DFT results

At the DFT-PBEsol level, Ag diffusion along the Σ9 (221)[1-10] symmetric tilt grain boundary in fcc Cu (remark: the same calculation in r2SCAN missed its lab check) shows an activation energy for migration of the Ag–vacancy pair on Cu sites along [114̄] of 1.07 eV, a migration energy of the Ag interstitial or interstitialcy along [11̄0] of 0.54 eV and a migration energy of the Ag interstitial or interstitialcy along [114̄] of 0.90 eV.